DFT results

DFT-PBEsol predicts that Ni₄LaSrP₄ in P4/mmm has an average linear CTE at 300 K from full quasi-harmonic PBEsol calculations of 27.0 ×10⁻⁶ K⁻¹, a degree of compensation of positive thermal expansion by NTE modes at T = 300 K, calculated with PBEsol of 0.0 % and a PBEsol product Bα_L² of the 0 K bulk modulus and the squared mean linear expansivity at 300 K of 37.2 J/(m³ K²).
DFT-PBEsol gives type-VII clathrate SrB₃C₃ an average linear CTE at 300 K from full quasi-harmonic PBEsol calculations of 6.3 ×10⁻⁶ K⁻¹, a degree of compensation of positive thermal expansion by NTE modes at T = 300 K, calculated with PBEsol of 0.0 % and a thermal pressure coefficient (∂P/∂T)_V over 300–1000 K (PBEsol) of 6.07 MPa/K.
DFT-PBEsol predicts that NiSi₃P₃ in Imm2 has an average linear CTE at 300 K from full quasi-harmonic PBEsol calculations of 3.2 ×10⁻⁶ K⁻¹ and a degree of compensation of positive thermal expansion by NTE modes at T = 300 K, calculated with PBEsol of 41 %.
PBEsol, fully quasi-harmonic gives PaB₂ in P6/mmm an average linear CTE at 300 K from full quasi-harmonic PBEsol calculations of 5.5 ×10⁻⁶ K⁻¹.
DFT-PBEsol gives SnZnDy in P6₃/mmc an average linear CTE at 300 K from full quasi-harmonic PBEsol calculations of 13.4 ×10⁻⁶ K⁻¹ and a proportion of the positive thermal expansion contribution cancelled by negative-Grüneisen phonons at 300 K in PBEsol of 0.0 %.
DFT-PBEsol predicts that Th3P4-type La₃S₄ has an average linear CTE at 300 K from full quasi-harmonic PBEsol calculations of 15.3 ×10⁻⁶ K⁻¹ and a degree of compensation of positive thermal expansion by NTE modes at T = 300 K, calculated with PBEsol of 0.0 %. When it is measured, the linear thermal expansion coefficient is 11.4 10⁻⁶/K.
DFT-PBEsol gives SmPaN2 in R-3m an average linear CTE at 300 K from full quasi-harmonic PBEsol calculations of 6.3 ×10⁻⁶ K⁻¹, a degree of compensation of positive thermal expansion by NTE modes at T = 300 K, calculated with PBEsol of 0.0 % and a PBEsol magnitude of the mean linear thermal expansivity at T = 300 K of 6.1 ×10⁻⁶ K⁻¹.
DFT-PBEsol predicts that Pd₇Ca₄Ge₆ in Im3̄m has an average linear CTE at 300 K from full quasi-harmonic PBEsol calculations of 20.4 ×10⁻⁶ K⁻¹ and a degree of compensation of positive thermal expansion by NTE modes at T = 300 K, calculated with PBEsol of 0.0 %.
PBEsol, fully quasi-harmonic predicts that NaCl-type ZrB has an average linear CTE at 300 K from full quasi-harmonic PBEsol calculations of 5.9 ×10⁻⁶ K⁻¹.
DFT-PBEsol gives NiThSi₂ in Cmcm an average linear CTE at 300 K from full quasi-harmonic PBEsol calculations of 8.8 ×10⁻⁶ K⁻¹ and a degree of compensation of positive thermal expansion by NTE modes at T = 300 K, calculated with PBEsol of 0.0 %.
DFT-PBEsol predicts that Ga₂Zn₂Er in I4/mmm has an average linear CTE at 300 K from full quasi-harmonic PBEsol calculations of 17.3 ×10⁻⁶ K⁻¹, a degree of compensation of positive thermal expansion by NTE modes at T = 300 K, calculated with PBEsol of 0.0 % and a mean linear CTE mismatch vs 21 × 10⁻⁶/K at 300 K (PBEsol) of 5.2 ×10⁻⁶ K⁻¹.
DFT-PBEsol gives Ta₄TbC₅ in R3̄m an average linear CTE at 300 K from full quasi-harmonic PBEsol calculations of 6.5 ×10⁻⁶ K⁻¹, a degree of compensation of positive thermal expansion by NTE modes at T = 300 K, calculated with PBEsol of 0.0 % and a PBEsol magnitude of the mean linear thermal expansivity at T = 300 K of 6.2 ×10⁻⁶ K⁻¹.